Calculated properties

r2SCAN meta-GGA gives BiAlCdS (R3m, no. 160) a formation energy of -0.44 eV/atom.

DFT (PBEsol) gives Si3Ge11 (R3m, no. 160) a formation energy of 0.01 eV/atom.

WC predicts that Pt2CdGa2 (P-3m1) has a formation energy of -0.45 eV/atom.

DFT-LDA gives Ir2NbTiY (I-4m2, no. 119) (remark: doubtful: it includes the strain energy of another functional's geometry) a formation energy of -0.63 eV/atom.

DFT (PBEsol) gives AlInMgO4 (R3m, no. 160) a formation energy of -2.48 eV/atom.

revTPSS gives HfMoSi (Ima2) a formation energy of -0.64 eV/atom.

HSE06 hybrid DFT gives AlAuZr (P-6m2, no. 187) a formation energy of -0.69 eV/atom.

TM gives ScGa5N6 (Cm) (remark: doubtful: the cell isn't fully relaxed) a formation energy of -0.68 eV/atom.

rVV10 predicts that SbN2F5 (Immm, no. 71) has a formation energy of -1.67 eV/atom.

DFT (PBEsol) gives In2Rh4NbTa3 (Amm2, no. 38) a formation energy of -0.40 eV/atom.

PET-OMat-S+D3(BJ) (machine-learned potential) gives ScCsTe2 (R3m, no. 160) a formation energy of -1.25 eV/atom.

SevenNet-0 (machine-learned potential) predicts that ScTi2RuN (I4/mcm) has a formation energy of -0.99 eV/atom.

r2SCAN+SOC predicts that RuLu (Pm-3m, no. 221) has a formation energy of -0.47 eV/atom.

DFT-LDA gives beta-copper(I) tetraiodomercurate(II) (I-42m, no. 121) a formation energy of -0.49 eV/atom.

DFT (PBEsol) gives Li3SeO4F (P-43m) a formation energy of -1.72 eV/atom.

r2SCAN meta-GGA predicts that InBiS2 (R-3m) has a formation energy of -0.42 eV/atom.

SevenNet-l3i5 (machine-learned potential) gives CuNiSn4 (R-3m) a formation energy of -0.08 eV/atom.

BLYP gives SnAgTi (P6_3/mmc, no. 194) (remark: doubtful: it includes the strain energy of another functional's geometry) a formation energy of 0.13 eV/atom.

HSE06 hybrid DFT predicts that CsNCO (R3m, no. 160) has a formation energy of -1.03 eV/atom.

HSE06 hybrid DFT gives GaPS2Se2 (C2, no. 5) (remark: doubtful: it includes the strain energy of another functional's geometry) a formation energy of -0.42 eV/atom.

r2SCAN meta-GGA predicts that Zn2CsRbAsP (C2/m, no. 12) has a formation energy of -0.56 eV/atom.

PET-MAD-S 1.6 (machine-learned potential) predicts that SnPb2S2I2 (C2/m) has a formation energy of -0.71 eV/atom.

AM05 predicts that Zn2Ru4NbGe (P4/mmm, no. 123) has a formation energy of -0.24 eV/atom.

r2SCAN meta-GGA gives Ba2Zn4AlGaGe2 (Amm2) a formation energy of -0.40 eV/atom.

HSE06 hybrid DFT predicts that Si4GeSn3 (Cm, no. 8) (remark: doubtful: it includes the strain energy of another functional's geometry) has a formation energy of 0.15 eV/atom.

mBEEF gives Zr2HfY (P4/mmm, no. 123) a formation energy of 0.18 eV/atom.

HSE06 hybrid DFT predicts that HfZrNiSi3 (Amm2) has a formation energy of -0.50 eV/atom.

BEEF-vdW predicts that MgCu2ZnGa2 (P-3m1) has a formation energy of -0.06 eV/atom.

rSCAN gives Ga2NiRhSr (I-4m2, no. 119) a formation energy of -0.58 eV/atom.

r2SCAN meta-GGA predicts that WRu2Ir (Cmcm) has a formation energy of -0.24 eV/atom.

r2SCAN meta-GGA predicts that Zn2RuY (I4/mmm, no. 139) has a formation energy of -0.30 eV/atom.

rSCAN predicts that TiSiC2 (R3m, no. 160) has a formation energy of -0.23 eV/atom.